Calculated properties

the reactant complex of the gas-phase reaction Mo(cyclo[CH2CHCHCHCHCHCH])(CO)2 + Si(NH2)(OSiH3)3 → MoH(NHSi(OSiH3)3)(cyclo[CH2CHCHCHCHCHCH])(CO)2, singlet; second reactant: a molecular model of an amino group on oxide; surface modeled: silicon oxynitride by ωB97X-D3(BJ) → ΔS(298 K, 1 bar) relative to separated reactants -216.9 J/(mol K), overall charge on the first reactant's atoms by Hirshfeld (stockholder) partitioning -0.10 e
V2AlC in P63/mmc, Cl trapped at a vacancy of V, Cl next to 3 V, one Al atom moved from its own site to a site of V by r2SCAN meta-GGA (remark: not checked against measurements) → Eb of interstitial Cl to the vacancy (no ZPE, Eb > 0 for attraction) 3.54 eV, vacancy trapping energy of interstitial chlorine with zero-point correction (positive when trapping is favorable) 3.55 eV
silicon (100) surface in the 2×1 reconstruction with one fluorine atom bonded to each dimer atom, O atom (in CH2O2; bonded to C, and to Si of the surface) of reacted HCOOH (inserted into a surface Si-Si bond), adsorption density 0.85 nm⁻² by r2SCAN on r2SCAN+rVV10 geometries (remark: other products may be lower) → ground-state Bader charge of O -1.39 e, Bader charge of O with the core hole (hole charge included) -0.81 e, Bader electrons gained by the adsorbate upon core-hole creation (overestimates the charge transfer) 0.31
zinc-blende GaAs in F-43m, C on Ga's site, neutral, 1 unpaired electron by r2SCAN + T-matrix (remark: not checked against measurements; leaves out scattering by the defect's spin or reorientation; the change in the bonds probably reaches beyond the atoms calculated) → lowest frequency of resonant phonon scattering, identified from phase shifts, sharp or broad 3.5 THz
SiO₂/4H-SiC stack with (0001) and (000-1) interfaces, Si vacancy (charge +2; 6.4 Å into the 4H-SiC from the interface at the C face (000-1) of 4H-SiC; nearest its centre are C at 0.5 Å, C at 1.6 Å and C at 1.6 Å) in a stack by PBEsol on HSE06 geometries (remark: atoms' shifts narrowly missed their lab check; one small model of the interface; atoms move off their sites) → mean defect-induced chemical shift of the silicon 2p binding energy (initial state, 3 atoms, lower-valued of 2 environments at 3.1 Å from the defect centre) 0.90 eV, initial-state ΔBE(Si 2p) due to the defect (avg. of 2 atoms, higher ΔBE of 2 site types 3.1 Å from defect center) 1.27 eV, initial-state Si 2p XPS shift produced by the defect at a single atomic site 3.2 Å from its center 1.29 eV
alpha-aluminium oxide, complex formed by a Ga-on-Al substitution and a vacant O site (Ga_{Al}–Va_{O}), overall spin moment 0 μB when the defect charge is +2, 1 μB when it is +1, metastable arrangement when it is +1 by HSE06 hybrid DFT (remark: one charge is never the lowest (negative U)) → configuration coordinate displacement ΔQ for the +2/+1 transition 1.96 amu^½ Å, max. atomic displacement, +2/+1 0.17 Å
SiH₂I₂* dissociation to SiH₂I* + I* over Cl-precovered (10.3 nm⁻²), Si-terminated C54-TiSi₂(111), simulation cell of 1.36 nm² in the surface plane by rev-vdW-DF2 (remark: this method missed its lab check on clean surfaces' barriers; the surface itself rearranges; the layer rearranges into a higher form than its reference, and a lower one may exist; an adsorbed state may be short-lived; the layer rearranges into a lower form than its reference; the layer has a lower arrangement that the search missed; the barrier may be too high, as the path starts above the reactants' lowest state; counts from the reactant's rearranged layer; the top may be too high, as its layer is in a higher form than the reactant's; may include a further rebuilding of the surface; no saddle was found on the path) → peak energy of the proposed pathway relative to the adsorbed products at infinite separation 2.26 eV
amorphous multicomponent oxide with In, Ga and Zn cations in a mole ratio of 3:2:1, In atom (bonded to 5 O; to 6 O without the defect; 3.59 Å from the defect) at an O vacancy with one H 3.5 Å away (charge -1; as H on metal; the missing O was bonded to 1 Ga and 3 Zn; the metals nearest to the vacant site are Zn at 1.5 Å, Ga at 1.7 Å, Zn at 2.0 Å, In at 3.3 Å and Ga at 3.5 Å) by LAK on r2SCAN geometries (remark: such values missed their lab check, which had only other elements; a learned potential made the glass; metals trap two of the electrons, and in HSE06 such forms are almost never as stable as charge +1; the sign means little, as η is near 1) → ¹¹⁵In NMR quadrupolar coupling parameter C_Q 351 MHz
m-hafnium dioxide, complex formed by a W-on-Hf substitution and interstitial O (W_{Hf}–Oᵢ), charge -1, spin 1/2, about C1 symmetry, nucleus: O with 1 W at 2.05 Å, 2 Hf at 2.06 to 2.09 Å and 1 O at 2.33 Å, 2.05 Å from the atom with the most spin by HSE06 hybrid DFT (remark: the sign means little, as η is near 1) → ¹⁷O quadrupole coupling constant 3.74 MHz, asymmetry parameter of the electric-field-gradient (EFG) tensor 0.92
SiH₃ adsorbed on Si-terminated IrSi(011) (b < a < c) precovered with 7.6 Si nm⁻², simulation cell of 1.57 nm² in the surface plane by rev-vdW-DF2 → shortest adsorbate-surface Si-Si bond length 2.35 Å, longest Si-H bond length in the adsorbate 1.50 Å
rearranged amorphous SiO₂ with free OH groups after adsorption of 4.1 HCl/nm², removal of one surface atom as SiCl4(g), lateral cell area of 1.45 nm² by rev-vdW-DF2//r2SCAN+rVV10 (remark: not checked against measurements; a rebuilt layer, which a real surface needn't reach; an upper bound; one patch of a glass that a learned potential made) → lowest removal energy found among the sites, with any ligands supplied by the surface 1.29 eV
thermal ALD of MoSi₂ on Si-terminated hexagonal MoSi₂(10-11) from MoO₂Br₂, then SiH₄, then H₂, doses: 10 Pa for 2 s then 100 Pa for 10 s then 100 Pa for 10 s, with 5 s purges by a mean-field microkinetic model on RPBE//rev-vdW-DF2 (worse than guessing on published processes) (remark: this model missed its lab check; some by-products' volatility is assumed; saturation is unsure, as dense layers rebuild the surface; no growth of MoSi2, with solid SiO2 favoured; that may be false, as this functional puts deposition too far uphill) → net areal density of Mo atoms added per cycle at 400 °C 0.038 atoms/nm², net areal density of Si atoms added per cycle at 400 °C 0.076 atoms/nm²
monoclinic ZrO2 in P21/c, Ca on Zr's site next to Cl on O's site, charge 0, spin 1/2, on the O site with 3 Zr at a mean 2.09 Å, about C1 symmetry, nucleus: Zr with 7 O at 2.05 to 2.25 Å, 4.5 Å from the atom with the most spin by PBEsol on HSE06 geometries (remark: this charge is never the stable one; the isotropic part is numerically unsure by about 3 MHz; the isotropic part lacks core polarization) → isotropic component of the ⁹¹Zr hyperfine tensor -6.94 MHz
Al4Ca in I4/mmm, interstitial O next to a vacancy of Al, vacancy on the 4e Al site, in a hole beside the vacant site by RPBE (remark: not checked against measurements) → E_f − E_f,min for O sites, Al-rich limit bounded by zero native defect formation energy 0.40 eV, E_f − E_f,min for O sites, Ca-rich limit bounded by zero native defect formation energy 0.05 eV, E_f − E_f,min for O sites at mid-range chemical potentials 0.08 eV
a-InGaO (In:Ga = 1:2), O atom (of a hydroxyl; neighbours Ga at 1.87 Å (which has 5 O), In at 2.18 Å (6 O); H at 0.984 Å; 0.98 Å from the defect) at interstitial H (charge +1; as a hydroxyl; nearest metals Ga at 2.5 Å, Ga at 2.6 Å, In at 2.7 Å, Ga at 2.7 Å and In at 2.9 Å), broadening of 1 eV, energy axis shifted so the ZnO peak matches experiment by r2SCAN with half a core hole (remark: such values missed their lab check; a learned potential made the glass; includes a lasting rearrangement of the glass) → E_onset (O K-edge, σ = 0.25 Mb) 533.70 eV, absorption-weighted mean photon energy ⟨E⟩ at the O K edge from 528 to 548 eV 540.75 eV, 1st peak energy in O K-XANES (of 3 peaks) 536.9 eV, E_peak (O K-edge XAS, 2nd of 3 peaks) 541.7 eV, O K-edge absorption peak energy (3rd of 3 peaks) 543.5 eV
(V_As + Cl) near the interface of cation-terminated In₀.₅Ga₀.₅As(001) with overlying Al₂O₃, 2.0 Å into In₀.₅Ga₀.₅As from interface 1 (cation-terminated top (001) face of In₀.₅Ga₀.₅As, in contact with Al₂O₃) by HISS (remark: one site in one model; a metastable level in HSE06; the same calculation in HSE06 missed its lab check) → defect transition level (+1/0) above EV of In₀.₅Ga₀.₅As 0.57 eV
bare anatase TiO2(101), one impact of a neutral 25 eV Ar atom, θi = 0°, aimed at a spot 0.1 Å from the highest-lying Ti atom, trajectory line 1.58 Å from O lying at the top and 0.10 Å from Ti lying 0.9 Å below the top, T = 0 K, depth counted down from the host's highest atom, negative above it by r2SCAN molecular dynamics (remark: one trajectory, not a mean) → r(projectile–nearest atom) at t = 1.2 fs 3.73 Å, r(projectile–nearest atom) at t = 7.1 fs 3.15 Å, r(projectile–nearest atom) at t = 13 fs 2.61 Å, r(projectile–nearest atom) at t = 18.9 fs 2.17 Å, r(projectile–nearest atom) at t = 26.3 fs 1.64 Å, r(projectile–nearest atom) at t = 29 fs 1.55 Å
a-InGaZnO₄, surface OH number density = 6.9 per nm², etch step *Zn + *OH + HF(g) → *Zn-F + H2O(g) (HF turning OH into H2O, with its F going to Zn), lateral cell area of 1.16 nm² by ωB97M-V//r2SCAN+rVV10 (remark: not checked against measurements; one patch of a glass that a learned potential made; the surface is metastable, as it has a lower form) → binding energy of the reactant on the surface before reaction (negative if bound) -0.83 eV, reaction energy ΔE = E(separated products) − E(separated reactants) 0.26 eV, ΔE_rxn (separated reactants → separated products, most favourable site found) -0.31 eV, energy of reaction from the isolated reactants to the adsorbed products, without desorption -1.23 eV
h-boron nitride, complex formed by a vacant B site and an interstitial H atom (Va_{B}–Hᵢ), using measured cell parameters, net charge -2 by r2SCAN meta-GGA (remark: such values missed their lab check, which had only other elements) → ΔEB(B 1s) w.r.t. perfect bulk (initial-state approx., 1 atom, 3.0 Å from defect center) -1.59 eV, ΔEB(B 1s) w.r.t. perfect bulk (initial-state approx., 1 atom, 3.3 Å from defect center) -1.66 eV
clean Al(111), reaction Si2H6 → SiH3* + SiH3* (dissociative adsorption), 1.10 nm² slab cell by r2SCAN+rVV10 (remark: other bonds change too) → ZPE(product) − ZPE(separated reactants) -0.04 eV
amorphous multicomponent oxide with In, Ga and Zn cations in a mole ratio of 10:1:1, O atom (bonded to 3 In; 2.90 Å from the defect) at an O vacancy holding one H (charge -1; as H on metal; the missing O was bonded to 4 In; nearest metals In at 2.0 Å, In at 2.4 Å, Zn at 2.6 Å, In at 2.8 Å and In at 2.8 Å) by HSE06 on r2SCAN geometries (remark: such values missed their lab check; a learned potential made the glass; it may ionize in a larger cell; metals trap two of the electrons, and in HSE06 such forms are almost never as stable as charge +1; includes a lasting rearrangement of the glass) → C_Q(¹⁷O) 5.13 MHz
amorphous InGaZn₄O₇ capped with amorphous Al₂O₃, interstitial O (charge -2; 2.2 Å into the amorphous InGaZn4O7 from the interface; nearest its centre are O at 0.0 Å, In at 2.1 Å and In at 2.1 Å) in a stack by PBEsol on HSE06 geometries (remark: atoms' shifts narrowly missed their lab check; one small model of the interface; includes a wider rearrangement of the stack) → defect-induced chemical shift of the indium 3d binding energy (initial state, one atom, 3rd highest value among 3 environments at 2.1 Å from the defect centre) -0.78 eV, defect-induced In 3d XPS binding energy shift in the initial-state approximation for an atom located 2.1 Å from the center of the defect, ranked 2nd of the 3 types there in descending order of value -0.65 eV, initial-state In 3d core-level shift (CLS) in binding energy due to the defect for a single atom at 2.1 Å from its centre (highest in value of 3 inequivalent sites there) -0.48 eV, defect-induced O 1s core-level binding energy shift (initial-state approximation, single atom at 2.7 Å from the defect centre, lower-valued of 2 groups there) -1.24 eV, defect-induced initial-state O 1s binding-energy shift for one atom 2.7 Å from the defect center (higher-valued of 2 site types at that distance) -0.65 eV, initial-state O 1s XPS shift produced by the defect at a single atomic site 2.8 Å from its center -0.53 eV
Ga vacancy near the SiO₂ interface on both polar faces of Al₀.₂₅Ga₀.₇₅N, depth 1.2 Å in Al₀.₂₅Ga₀.₇₅N, interface 2 = N-polar (000-1) Al₀.₂₅Ga₀.₇₅N meeting SiO₂, 4 N nearest neighbours by r2SCAN meta-GGA (remark: one site in one model; includes a wider rearrangement of the stack; not converged with the cell's size; the same calculation in HSE06 missed its lab check) → Hubbard U of the defect level, U_eff, with q = +1 as the middle charge state 0.03 eV
isolated Ni adatom on fully H-terminated diamond(111), one H per top C atom by transition-state theory on PBEsol (remark: the same calculation in r2SCAN+rVV10 missed its lab check on barriers; it has partly or wholly broken a bond of the surface; the prefactor is assumed, and may be tenfold off) → single-path hopping rate in the most favorable direction at 25 °C 2.8 s⁻¹, single-path hopping rate in the most favorable direction at 100 °C 1100 s⁻¹, single-path hopping rate in the most favorable direction at 250 °C 1e+06 s⁻¹, single-path hopping rate in the most favorable direction at 400 °C 4.8e+07 s⁻¹